Simulation summary

We ran r2SCAN ΔSCF on r2SCAN+rVV10 geometries on a surface Al atom (bonded to 5 O, and to O of the adsorbate; 1.9 Å below the adsorbate-free surface's top heavy atom) beside intact adsorbed acetylacetone (enol) on a-Al2O3 with OH coverage of 7.2 nm⁻² (coverage 0.90 per nm²) (remark: one small patch, and a learned potential made the glass; the surface is metastable, as it has a lower form; its calibration, in a metal, may not carry over) and found that its binding energy Eb of the aluminum 2p3/2 level with respect to the vacuum level of the surface without adsorbates (calibrated to one measured line) is 79.96 eV.
We ran r2SCAN ΔSCF on r2SCAN+rVV10 geometries on a surface Al atom (bonded to 2 Al, and to C, N and Si of the adsorbate; 2.1 Å above the adsorbate-free surface's top heavy atom) beside the adsorbed product of the step SiMe3* → SiMe2* + Me* (earlier: SiMe3(NMe2) dissociates at its bond to NMe2) on bare Al(111) slab (coverage 0.91 per nm²) (remark: its lab check passed, but had no case like this; the product may have lower forms) and found that its Al 2p3/2 core-level binding energy relative to EF (calibrated against one experimental peak) is 72.53 eV, its binding energy offset of the aluminum 2p3/2 photoemission peak from the substrate's own peak is -0.12 eV, its Al 2p3/2 CLS in the initial-state approximation, relative to the substrate peak is -0.60 eV and its final-state (screening) contribution to the Al 2p3/2 binding energy shift from the substrate line is 0.48 eV.
We ran PBEsol ΔSCF on r2SCAN+rVV10 geometries on a surface Al atom (bonded to 6 Ni and 4 Al, and to N of the adsorbate; level with the adsorbate-free surface's top heavy atom) beside intact adsorbed Co(CO)3(NO) on clean NiAl(110) surface (coverage 1.08 per nm²) (remark: its lab check passed, but had no case like this; its calibration, in a metal, may not carry over) and found that its Al 2p3/2 core-level binding energy relative to EF (calibrated against one experimental peak) is 72.46 eV.
We ran RPBE ΔSCF on r2SCAN+rVV10 geometries on a surface Al atom (bonded to 6 Ru and 3 Al, and to O of the adsorbate; level with the adsorbate-free surface's top heavy atom) beside intact adsorbed OH on clean RuAl(110) surface (coverage 1.00 per nm²) (remark: its lab check passed, but had no case like this; its calibration, in a metal, may not carry over) and found that its Al 2p3/2 core-level binding energy relative to EF (calibrated against one experimental peak) is 72.38 eV.
When an Al atom (in C4H10Al; bonded to 2 C, and to O of the surface) of reacted AlEt3 (split into C4H10Al (on O) and C2H5 (on Si)) on amorphous SiO2 with 4.1 OH per nm² (coverage 0.69 per nm²) is calculated with HSE06 ΔSCF on r2SCAN+rVV10 geometries (remark: its lab check passed, but had no case like this; one small patch, and a learned potential made the glass; the surface is metastable, as it has a lower form; its calibration, in a metal, may not carry over; other products may be lower), the binding energy Eb of the aluminum 2p3/2 level with respect to the vacuum level of the surface without adsorbates (calibrated to one measured line) is 79.30 eV.
When an Al atom (bonded to 2 H and N, and to O of the surface) of intact adsorbed AlH3(NMe3) on (2×2)-O/Ru(0001) (0.25 ML, hcp hollow) (coverage 0.99 per nm²) is calculated with RPBE ΔSCF on r2SCAN+rVV10 geometries (remark: its lab check passed, but had no case like this; its calibration, in a metal, may not carry over; at best metastable, as a reacted form is lower), the Al 2p3/2 core-level binding energy relative to EF (calibrated against one experimental peak) is 72.97 eV.
We ran PBEsol ΔSCF on r2SCAN+rVV10 geometries on a surface Al atom (bonded to F and 3 N; 1.6 Å below the surface's top heavy atom; one of 6 alike) of AlN(10-10), with one F on each top Al and one H on each top N (remark: its lab check passed, but had no case like this; its calibration, in a metal, may not carry over) and found that its Al 2p3/2 XPS binding energy on the vacuum scale with single-line experimental calibration is 80.08 eV.